DFT results

HSE06 ΔSCF on r2SCAN+rVV10 geometries gives a C atom (in C5H7O2; bonded to 3 H and C; one of 2 alike) of reacted acetylacetone (enol) (split into C5H7O2 (on Y) and H (on O)) on clean (111) facet of bixbyite-structured Y$_2$O$_3$ (adsorption density 0.52 nm⁻²) (remark: its lab check passed, but had no case like this; other products may be lower) a C 1s BE (vs. E$_{vac}$ of the adsorbate-free surface, one-point calibration to experiment) of 290.46 eV.

r2SCAN ΔSCF on r2SCAN+rVV10 geometries predicts that a C atom (in C9H16HfN2; bonded to 2 H, N and Hf) of the adsorbed product of the step O-Hf(C5H5)(NMe2)2* + O → O-Hf(C5H5)(NMe2)(NMeCH2)* + OH (earlier: HfCp(NMe2)3 binds at O-H and loses NMe2 as HNMe2) on surface-hydroxylated m-HfO$_2$($\bar{1}$11) (2.3 OH_t and 2.3 OH_br per nm²) (adsorption density 0.76 nm⁻²) (remark: its lab check passed, but had no case like this; the product may have lower forms) has a C 1s BE (vs. E$_{vac}$ of the adsorbate-free surface, one-point calibration to experiment) of 289.55 eV.

RPBE ΔSCF on r2SCAN+rVV10 geometries gives a C atom (bonded to H, O and 2 C) of intact adsorbed AlMe2(OiPr) on adsorbate-free Cu(111) (adsorption density 0.67 nm⁻²) (remark: its lab check passed, but had no case like this) a C 1s core-level binding energy relative to E$_F$ (calibrated against one experimental peak) of 286.12 eV.

r2SCAN ΔSCF on r2SCAN+rVV10 geometries gives a C atom (in C2H6N; bonded to 3 H and N; one of 2 alike) of the adsorbed product of the step Ti(NMe2)4 → Ti(NMe2)3* + NMe2* on bare Pt(111) (coverage 0.94 per nm²) (remark: its lab check passed, but had no case like this; the program warned about the relaxation's electronic state; the product may have lower forms) a C 1s core-level binding energy relative to E$_F$ (calibrated against one experimental peak) of 285.00 eV.

HSE06 ΔSCF on r2SCAN+rVV10 geometries gives a C atom (in C2H3O2; bonded to 2 O and C) of the adsorbed product of the step OH* + AcOH → OAc* + H2O on hexagonal La$_2$O$_3$(0001) hydroxylated to 10.0 OH groups/nm² (adsorption density 0.83 nm⁻²) (remark: its lab check passed, but had no case like this; one of several forms of this termination; the surface is metastable, as it has a lower form; the product may have lower forms; a little less sure, as it converged slowly) a C 1s BE (vs. E$_{vac}$ of the adsorbate-free surface, one-point calibration to experiment) of 292.87 eV.

RPBE ΔSCF on r2SCAN+rVV10 geometries gives a C atom (bonded to H and 2 C, and to W of the surface; one of 2 alike) of intact adsorbed benzotriazole on adsorbate-free W(110) (adsorption density 0.88 nm⁻²) (remark: its lab check passed, but had no case like this) a C 1s core-level binding energy relative to E$_F$ (calibrated against one experimental peak) of 284.06 eV.

PBEsol ΔSCF on r2SCAN+rVV10 geometries predicts that a C atom (bonded to 3 H and N; one of 8 alike) of intact adsorbed Hf(NMe2)4 on bare (11$\bar{2}$0) face of 4H-SiC (adsorption density 0.93 nm⁻²) (remark: its lab check passed, but had no case like this; partly dissociated, with a bond stretched by over 18%) has a C 1s BE (vs. E$_{vac}$ of the adsorbate-free surface, one-point calibration to experiment) of 291.44 eV and a C 1s CLS relative to the substrate component of 3.34 eV.

r2SCAN ΔSCF on r2SCAN+rVV10 geometries predicts that a C atom (bonded to 3 H and N; one of 8 alike) of intact adsorbed Sn(NMe2)4 on clean NiSi(010) (Pnma setting, b the shortest axis) (adsorption density 0.44 nm⁻²) (remark: its lab check passed, but had no case like this; the thin slab distorts; the surface is metastable, as it has a lower form; at best metastable, as a reacted form is lower; a charge-transfer final state, so the main line may lie higher) has a C 1s core-level binding energy relative to E$_F$ (calibrated against one experimental peak) of 285.18 eV.

PBEsol ΔSCF on r2SCAN+rVV10 geometries predicts that a C atom (in C2H5Zn; bonded to 2 H, C and Zn) of reacted ZnEt2 (split into C2H5Zn (on Ge) and C2H5 (on Si)) on clean Si$_{0.5}$Ge$_{0.5}$(100)-p(2×2) with buckled dimers (adsorption density 0.82 nm⁻²) (remark: its lab check passed, but had no case like this; one random arrangement of the alloy; other products may be lower) has a C 1s BE (vs. E$_{vac}$ of the adsorbate-free surface, one-point calibration to experiment) of 288.87 eV.

PBEsol ΔSCF on r2SCAN+rVV10 geometries predicts that a C atom (bonded to O and 2 C, and to Ir of the surface; C-O 1.40 Å, C-C 1.44 to 1.50 Å, C-surface Ir 2.19 Å) of intact adsorbed Ir(acac)3 on adsorbate-free Ir(111) (adsorption density 0.63 nm⁻²) (remark: its lab check passed, but had no case like this) has a C 1s core-level binding energy relative to E$_F$ (calibrated against one experimental peak) of 285.86 eV.

r2SCAN ΔSCF on r2SCAN+rVV10 geometries predicts that a C atom (bonded to N and 2 C; one of 2 alike) of intact adsorbed benzotriazole on bare m-ZrO$_2$($\bar{1}$11) surface (adsorption density 0.75 nm⁻²) (remark: its lab check passed, but had no case like this) has a C 1s BE (vs. E$_{vac}$ of the adsorbate-free surface, one-point calibration to experiment) of 291.76 eV.

HSE06 ΔSCF on r2SCAN+rVV10 geometries predicts that a C atom (bonded to H and 2 C, and to Si of the surface) of intact adsorbed Ru(EtCp)2 on clean β-Si$_3$N$_4$(0001) surface (adsorption density 0.67 nm⁻²) (remark: its lab check passed, but had no case like this; the surface is metastable, as it has a lower form; partly dissociated, with a bond stretched by over 18%) has a C 1s BE (vs. E$_{vac}$ of the adsorbate-free surface, one-point calibration to experiment) of 289.62 eV.

r2SCAN ΔSCF on r2SCAN+rVV10 geometries predicts that a C atom (bonded to H, 2 C and Ru, and to Mo of the surface; C-C 1.44 to 1.49 Å, C-Ru 2.18 Å, C-surface Mo 2.46 Å) of intact adsorbed (benzene)(1,3-cyclohexadiene)ruthenium on bare Mo(110) (coverage 0.89 per nm²) (remark: its lab check passed, but had no case like this; partly dissociated, with a bond stretched by over 18%) has a C 1s core-level binding energy relative to E$_F$ (calibrated against one experimental peak) of 284.63 eV.

r2SCAN ΔSCF on r2SCAN+rVV10 geometries predicts that a C atom (in C4H10AlO; bonded to 3 H and Al) of the adsorbed product of the step O-H* + AlMe2(OiPr) → O-AlMe(OiPr)* + CH4 on non-crystalline SiO$_2$ carrying 4.1 OH per nm² of surface (adsorption density 0.69 nm⁻²) (remark: its lab check passed, but had no case like this; one small patch, and a learned potential made the glass; the surface is metastable, as it has a lower form; the product may have lower forms) has a C 1s BE (vs. E$_{vac}$ of the adsorbate-free surface, one-point calibration to experiment) of 289.12 eV.

PBEsol ΔSCF on r2SCAN+rVV10 geometries gives a C atom (in a molecule with no bond to the surface; bonded to 3 H and C; one of 2 alike) of intact adsorbed tricarbonyl(2,3-dimethylbutadiene)ruthenium on amorphous Al2O3 with 7.2 OH per nm² (coverage 0.90 per nm²) (remark: its lab check passed, but had no case like this; one small patch, and a learned potential made the glass; the surface is metastable, as it has a lower form) a C 1s BE (vs. E$_{vac}$ of the adsorbate-free surface, one-point calibration to experiment) of 290.27 eV.

r2SCAN ΔSCF on r2SCAN+rVV10 geometries gives a C atom (bonded to 3 H and Si; one of 3 alike) of intact adsorbed SiMe3(NMe2) on non-crystalline Ta$_2$O$_5$ carrying 4.7 OH per nm² of surface (adsorption density 0.79 nm⁻²) (remark: its lab check passed, but had no case like this; one small patch, and a learned potential made the glass; the surface is metastable, as it has a lower form; at best metastable, as a reacted form is lower) a C 1s BE (vs. E$_{vac}$ of the adsorbate-free surface, one-point calibration to experiment) of 288.74 eV.

r2SCAN ΔSCF on r2SCAN+rVV10 geometries predicts that a C atom (bonded to H and 2 C, and to 2 Ta of the surface; one of 5 alike) of intact adsorbed aniline on adsorbate-free Ta(110) (adsorption density 0.81 nm⁻²) (remark: its lab check passed, but had no case like this) has a C 1s core-level binding energy relative to E$_F$ (calibrated against one experimental peak) of 285.18 eV.

RPBE ΔSCF on r2SCAN+rVV10 geometries predicts that a C atom (bonded to 3 H and O) of intact adsorbed Hf(MeCp)2Me(OMe) on bare Ru(0001) (coverage 0.63 per nm²) (remark: its lab check passed, but had no case like this; partly dissociated, with a bond stretched by over 18%; at best metastable, as a reacted form is lower) has a C 1s core-level binding energy relative to E$_F$ (calibrated against one experimental peak) of 285.94 eV.

r2SCAN ΔSCF on r2SCAN+rVV10 geometries predicts that a C atom (bonded to 2 O and C) of intact adsorbed tBuCOOH on adsorbate-free Co(0001) (adsorption density 1.19 nm⁻²) (remark: its lab check passed, but had no case like this) has a C 1s core-level binding energy relative to E$_F$ (calibrated against one experimental peak) of 287.28 eV.